DFT results

## potassium hexaboride [Pm-3m]
HSE06 results
B_0: 141 GPa

## Pt5PbGe [P4/mmm]
HSEsol results
B_0: 219 GPa

## WIr2Co [Amm2]
r²SCAN results
B_0: 325 GPa

## V5Se4 [I4/m]
CHGNet 0.3.0 (machine-learned potential) results
B_0: 65 GPa

## Ba2CaSe3 [P-3m1], on the lattice of Ba2CaS3
r²SCAN results
B_0: 66 GPa

## Hf2ZrGeO8 [Cmmm]
PBEsol results
B_0: 222 GPa

## Cd3BeS2Te2 [Pmm2]
PBEsol results
B_0: 55 GPa

## Be6CdHgSe8 [F-43m]
MACE-MPA-0 (machine-learned potential) results
B_0: 68 GPa